Formula & Space group & System & Functional & Remark & Result \\
\hline
CoO4SnZn & Imma & Zn_Co×, supercell of 28 atoms & r²SCAN & - & mean density of states in a window of roughly ±0.4 eV centred on E$_{F}$ 0.098 states/eV per atom; spin polarisation near the Fermi level -94.22 %; M$_{tot}$ per cell 9 μ_B; maximum spin magnetic moment on a single atom 2.624 μ_B \\
AlRe$_{8}$Ti$_{2}$Zr & P3m1 & - & LDA & - & computed bandgap energy 0.0 eV \\
GaBa$_{5}$ & P4/mmm & - & rVV10 & without LO-TO splitting & ω$_{max}$(Γ) 92 1/cm \\
PtSn$_{2}$TaSe$_{8}$ & Pm & two-dimensional structure, layer number N = 1 & SOGGA & doubtful: it includes the strain energy of another functional's geometry & formation energy from the elements -0.4 eV atom⁻¹ \\